Calculated properties

According to HSEsol, the (001) surface of Sb4Se3Te3 (Immm) (10.8 Å film) (remark: doubtful) has a density of states within about 0.2 eV of the Fermi energy of 0.303 states/eV per atom.

According to GGA-PBEsol, the (110) surface of V4Mo5 (C2/m) (14.9 Å film) has a density of states within about 0.2 eV of the Fermi energy of 0.821 states/eV per atom.

According to DFT-LDA, the (11$\bar{2}$0) surface of rhombohedral IrRhNi$_{2}$Al$_{4}$ intermetallic (R$\bar{3}$m) (10.4 Å film) has a density of states within about 0.2 eV of the Fermi energy of 0.433 states/eV per atom.

At the MS-B86bl level, a (100)-oriented film of LaAuInGa$_{2}$ intermetallic (about 9 Å thick ({100} on the underlying tetragonal axes), with Sn for the outermost Ga) shows a density of states within about 0.2 eV of the Fermi energy of 0.390 states/eV per atom.

At the r²SCAN level, a (100) film of W5Mo4 (about 9 Å thick) shows a density of states within about 0.2 eV of the Fermi energy of 0.999 states/eV per atom.

According to DFT-LDA, monoclinic Au$_{5}$In intermetallic (P2/m) has a density of states within about 0.2 eV of the Fermi energy of 0.306 states/eV per atom.

At the r²SCAN level, the (110) surface of tetragonal VW$_{3}$Cr$_{4}$ intermetallic (P4/mmm) (10.5 Å film) shows a density of states within about 0.2 eV of the Fermi energy of 0.802 states/eV per atom.

At the WC level, Y$_{2}$C electride (R$\bar{3}$m) (remark: doubtful: the average over energy may be far from the value at the Fermi level itself, and can even change the other way) shows a density of states within about 0.2 eV of the Fermi energy of 0.938 states/eV per atom.

According to TASK, the (100) surface of HfAgGe2 (P4/nmm) (9.6 Å film) has a density of states within about 0.2 eV of the Fermi energy of 0.500 states/eV per atom.

At the r²SCAN level, tetragonal scandium zirconium nitride Sc$_{4}$ZrN$_{4}$(101) surface (I4/m) (11.4 Å film) shows a density of states within about 0.2 eV of the Fermi energy of 0.365 states/eV per atom.

According to HSE, the (101) surface of tetragonal Ti$_{5}$CuAl$_{4}$ intermetallic (P4/mmm) (5.5 Å film) has a density of states within about 0.2 eV of the Fermi energy of 0.743 states/eV per atom.

At the r2SCAN+rVV10+SOC level, tetragonal tantalum tungsten carbide Ta$_{2}$WC$_{3}$(001) surface (I4/mmm) (6.6 Å film) shows a density of states within about 0.2 eV of the Fermi energy of 0.406 states/eV per atom.

According to HISS, a (001)-oriented film of Co$_{2}$PtNi$_{2}$ intermetallic (about 8 Å thick ({110} on the underlying tetragonal axes), with Fe for the outermost Co) has a density of states within about 0.2 eV of the Fermi energy of 0.190 states/eV per atom, a spin polarization near E$_{F}$ of 18.01 % and a highest spin magnetic moment among all atomic sites of 3.518 μ_B.

At the r²SCAN level, trigonal nickel rhodium fluoride NiRhF$_{6}$(11$\bar{2}$0) surface (P312) (9.5 Å film) shows a density of states within about 0.2 eV of the Fermi energy of 0.460 states/eV per atom, a spin polarization near E$_{F}$ of -96.58 % and a highest spin magnetic moment among all atomic sites of 1.921 μ_B.

According to GGA-PBEsol, hexagonal scandium vanadium boride ScVB$_{4}$ (P6/mmm) has a density of states within about 0.2 eV of the Fermi energy of 0.197 states/eV per atom, a G$_{H}$ of 247.2 GPa, an E$_{VRH}$ of 554.5 GPa, a stiffness matrix element C11 of 624.2 GPa, a stiffness matrix element C12 of 67.40 GPa and a stiffness matrix element C13 of 98.77 GPa.

According to r2SCAN+SOC, monoclinic Sc$_{3}$Te$_{2}$S$_{2}$(110) surface (C2/m) (10.7 Å film) has a density of states within about 0.2 eV of the Fermi energy of 0.267 states/eV per atom.

According to r²SCAN, the (10$\bar{1}$0) surface of rhombohedral Pd$_{5}$Ni intermetallic (R32) (8.1 Å film) has a density of states within about 0.2 eV of the Fermi energy of 1.019 states/eV per atom, a spin polarization near E$_{F}$ of -59.99 % and a highest spin magnetic moment among all atomic sites of 1.306 μ_B.

According to GGA-PBEsol, hexagonal niobium nickel indium carbide Nb$_{4}$NiInC$_{2}$ (P$\bar{6}$m2) has a density of states within about 0.2 eV of the Fermi energy of 0.511 states/eV per atom, a G$_{H}$ of 81.45 GPa, an E$_{VRH}$ of 214.9 GPa, a stiffness matrix element C11 of 333.6 GPa, a stiffness matrix element C12 of 145.5 GPa and a stiffness matrix element C13 of 128.8 GPa.

According to BEEF-vdW, the (110) surface of TaNb6Ru7 (C2/m) (8.5 Å film) has a density of states within about 0.2 eV of the Fermi energy of 0.823 states/eV per atom.

According to r²SCAN, the (100) surface of orthorhombic TaIr intermetallic (Pmma) (6.9 Å film) has a density of states within about 0.2 eV of the Fermi energy of 1.096 states/eV per atom.

At the r2SCAN+SOC level, Y4SnTe4 (C2/m) shows a density of states within about 0.2 eV of the Fermi energy of 0.079 states/eV per atom.

According to HSE, Cu3Au-type Pt$_{3}$Sn has a density of states within about 0.2 eV of the Fermi energy of 0.231 states/eV per atom and a Fermi-surface average of v$_{F}$ of 3.651 10⁵ m/s.

According to DFT-LDA, WMoAl2 (P4mm) has a density of states within about 0.2 eV of the Fermi energy of 0.477 states/eV per atom and a Fermi-surface average of v$_{F}$ of 4.564 10⁵ m/s.

At the HSE level, tetragonal CaAg$_{2}$GeSi (I4mm) shows a density of states within about 0.2 eV of the Fermi energy of 0.237 states/eV per atom.